Simulation summary

amorphous SiO₂ with 4.1 OH/nm², MoO2Cl2 adsorbed on a full inhibitor layer of pinacolborane (bound by HBpin + H* → BC6H12O2* + H2; 2.8 per nm²), 1.45 nm² cell | r²SCAN+rVV10 (remark: not checked against measurements; one patch of a glass that a learned potential made; the reference layer relaxed to a lower form; the slab has a lower form) | non-dissociative adsorption energy (negative if bound): -0.47 eV